Formula	Space group	Theory	Abbe value based on the HSE06 electronic structure	HSE06 high-frequency dielectric constant in the independent-particle approximation	α_HSE06(193 nm) [per μm]
YCr(BO₃)₂	R3̄	HSE06 with independent particles	47.7	3.30	9.30
K2PdF5	P4/mmm	HSE06 with independent particles	2.4	2.74	35.45